We ran WC on Au2CuSn4 in C2/m (at 1.5 GPa) and found that its D(E) averaged from about 0.2 eV below to about 0.2 eV above E_F is 0.328 states/eV per atom. We ran LC-ωPBE on selenium (Se) in C2/c and found that its calculated band-gap energy is 5.87 eV. When Se (grey selenium) is measured, the band gap is 1.8 eV (300 K).